crystal, symmetry, system, theory, remark, result, experiment
triclinic Ag5PdAl intermetallic, No. 1, -, DFT (LDA), -, DOS within ~0.2 eV of E_F 0.311 states/eV per atom, -
hexagonal ReCo3 intermetallic, No. 194, -, DFT-HSE06, doubtful, DOS within ~0.2 eV of E_F 0.514 states/eV per atom, -
RhPd3, Pmmm, -, DFT-HSE06, doubtful, DOS within ~0.2 eV of E_F 0.472 states/eV per atom; largest local magnetic moment (spin contribution) 1.620 μB, -
rhombohedral SiAl2C, No. 166, -, DFT (LDA), -, DOS within ~0.2 eV of E_F 0.183 states/eV per atom; ⟨v_F⟩ 10.78 10⁵ m/s, -
orthorhombic TiZr3Co4 intermetallic, No. 47, -, BEEF-vdW, -, DOS within ~0.2 eV of E_F 1.132 states/eV per atom, -
trigonal Ge6SiC, No. 156, -, rSCAN, -, DOS within ~0.2 eV of E_F 0.059 states/eV per atom, -
tetragonal Rh4Ir2In2BC, No. 139, -, DFT-r2SCAN, -, DOS within ~0.2 eV of E_F 0.505 states/eV per atom, -
CoReS4, Cmmm, -, MVS, -, DOS within ~0.2 eV of E_F 0.789 states/eV per atom, -
tetragonal Cr3C2 (chrome carbide), No. 127, (110) plane strained biaxially by +0.5%, DFT-r2SCAN, -, DOS within ~0.2 eV of E_F 0.871 states/eV per atom; E(ε) − E(0) 0.696 meV per atom; avg. in-plane stress (+ = tension) 2.775 GPa, -
hexagonal TaHg3 intermetallic, No. 187, -, TM, -, DOS within ~0.2 eV of E_F 0.546 states/eV per atom; ⟨v_F⟩ 4.547 10⁵ m/s, -
tetragonal AgPtCuAl5 intermetallic, No. 99, -0.75% uniaxial deformation along [001], DFT-r2SCAN, -, DOS within ~0.2 eV of E_F 0.276 states/eV per atom; E(ε) − E(0) 0.323 meV per atom; applied uniaxial stress (σ > 0 for tension) -1.077 GPa, -
tetragonal Ti2ZnGa intermetallic, No. 123, (001) plane strained biaxially by +1.2%, DFT-HSE06, -, DOS within ~0.2 eV of E_F 0.482 states/eV per atom, -
tetragonal Ti2Fe2Ir2SnAl, No. 115, -1% uniaxial deformation along [110], SCAN+rVV10, -, DOS within ~0.2 eV of E_F 0.276 states/eV per atom; spin polarisation near the Fermi level 95.81 %; largest local magnetic moment (spin contribution) 0.913 μB, -
orthorhombic SrRu2Ga5 intermetallic, No. 71, same cell size and shape as SrCo2Ga5, HSE12s, -, DOS within ~0.2 eV of E_F 0.402 states/eV per atom, -
tetragonal MnIrCoAl intermetallic, No. 129, +0.8% uniaxial deformation along [001], DFT-r2SCAN, -, DOS within ~0.2 eV of E_F 0.590 states/eV per atom; spin polarisation near the Fermi level 24.03 %; largest local magnetic moment (spin contribution) 3.551 μB; local orbital moment on the most magnetic species 0.035 μB; E(ε) − E(0) 0.373 meV per atom; applied uniaxial stress (σ > 0 for tension) 1.309 GPa, -
γ-titanium aluminide, -, -, SCAN+rVV10, -, DOS within ~0.2 eV of E_F 0.781 states/eV per atom; ⟨v_F⟩ 4.099 10⁵ m/s, -
orthorhombic Zr2HgAl intermetallic, No. 65, -, BEEF-vdW, -, DOS within ~0.2 eV of E_F 0.742 states/eV per atom; ⟨v_F⟩ 3.707 10⁵ m/s; energy per atom referenced to the P4/mmm structure 44.61 meV per atom, -
monoclinic zirconium iridium silicide (Zr3Ir2Si4), No. 12, -, BLYP, -, DOS within ~0.2 eV of E_F 0.450 states/eV per atom, -
rhombohedral FeCo intermetallic, No. 166, -, LDA (VWN), -, DOS within ~0.2 eV of E_F 1.816 states/eV per atom; ⟨v_F⟩ 2.502 10⁵ m/s; spin polarisation near the Fermi level 15.22 %; largest local magnetic moment (spin contribution) 1.826 μB, "Fe0.5Co0.5 (alloy): ordered moment 2.9 μB (for Fe, neutron diffraction)"
tetragonal hafnium tantalum germanide (HfTa2Ge2), No. 127, -2% uniaxial deformation along [110], DFT-HSE06, -, DOS within ~0.2 eV of E_F 0.175 states/eV per atom, -
tetragonal Sr2AgAuBi2 intermetallic, No. 115, -2% uniaxial deformation along [100], v2-sregTM, -, DOS within ~0.2 eV of E_F 0.080 states/eV per atom, -
tetragonal ZnGa6Al intermetallic, No. 123, external pressure of 10 GPa, OFR2, -, DOS within ~0.2 eV of E_F 0.371 states/eV per atom, -
tetragonal HfAg3 intermetallic, No. 129, -, OFR2, -, DOS within ~0.2 eV of E_F 0.435 states/eV per atom, -
hexagonal Li3Y3AgCuZn, No. 174, -, optB88-vdW, -, DOS within ~0.2 eV of E_F 1.001 states/eV per atom, -
trigonal scandium indium sulfide (ScInS2), No. 164, -, SG4, -, DOS within ~0.2 eV of E_F 0.089 states/eV per atom; G_H 22.98 GPa; modulus of elasticity (Hill average) 60.23 GPa; elastic stiffness constant C11 91.61 GPa; elastic stiffness constant C12 29.66 GPa; elastic stiffness constant C13 30.53 GPa, -
ScCoF6, R-3, -, DFT-PBEsol, "doubtful: the average over energy may be far from the value at the Fermi level itself, and can even change the other way", DOS within ~0.2 eV of E_F 0.845 states/eV per atom, -
V4CrMn, P4/mmm, +2.4% biaxial strain in the (100) plane, BLYP, -, DOS within ~0.2 eV of E_F 0.850 states/eV per atom, -
Co3Ga, Pm-3m, +2% biaxial strain in the (001) plane, OFR2, -, DOS within ~0.2 eV of E_F 0.962 states/eV per atom; ⟨v_F⟩ 2.144 10⁵ m/s; spin polarisation near the Fermi level -79.61 %; largest local magnetic moment (spin contribution) 1.508 μB; E(ε) − E(0) 1.051 meV per atom; avg. in-plane stress (+ = tension) 0.812 GPa, -
tetragonal VMoNi8 intermetallic, No. 83, -, DFT-r2SCAN, -, DOS within ~0.2 eV of E_F 1.114 states/eV per atom; G_H 95.91 GPa; modulus of elasticity (Hill average) 254.2 GPa; elastic stiffness constant C11 343.9 GPa; elastic stiffness constant C12 174.6 GPa; elastic stiffness constant C13 206.9 GPa, -
body-centered cubic phosphorus, -, -, rev-vdW-DF2, -, DOS within ~0.2 eV of E_F 0.482 states/eV per atom; ⟨v_F⟩ 15.60 10⁵ m/s; energy per atom referenced to the R-3m structure 632.5 meV per atom, -
YTiCl6, Fm-3m, -, revTPSS, -, DOS within ~0.2 eV of E_F 0.718 states/eV per atom; spin polarisation near the Fermi level 100 %; largest local magnetic moment (spin contribution) 0.850 μB, -
hexagonal Mn4NiC2As, No. 187, (11-20) plane strained biaxially by -0.8%, mBEEF, -, DOS within ~0.2 eV of E_F 0.502 states/eV per atom; spin polarisation near the Fermi level -51.16 %; largest local magnetic moment (spin contribution) 2.633 μB, -